Calculated properties

Q: What does DFT (r2SCAN) give for In_Zn at the Zn core of the 30° Shockley partial dislocation in zinc monoselenide (ZnSe) (F4̄3m) (Burgers vector 1/6⟨112⟩, line along ⟨110⟩, glide plane (111), core structure: glide set, unreconstructed, one defect per 16.0 Å of line)?
A: The distance from In to its nearest atom (in the bulk, charge +1) is 2.59 Å and the Löwdin charge of In (in the bulk, charge +1) is 0.41 e.

Task: estimate the DFT (r2SCAN) result for Cd-doped 4H-SiC (P6₃mc, 3.0×10²¹ cm⁻³, 6.25% of C sites substituted) (neutral dopants periodically arranged on hexagonal sites (4 Si neighbors, symmetry 3m), undoped lattice constants from r2SCAN, SOC omitted) (remark: not checked against measurements; the structure may be peculiar to so small a cell; another form is close in energy, and other methods may prefer it).
Answer: band velocity relative to the undoped band's (corrected for the array's band folding, valence band, at the level that one hole per dopant would reach) 0.73, spectral weight kept by the unfolded band (valence band, at the level that one hole per dopant would reach) 64 %, share of the band on Cd (valence band, at the level that one hole per dopant would reach) 0.3 % and share of the band on the replaced atom before doping (valence band, at the level that one hole per dopant would reach) 4.6 %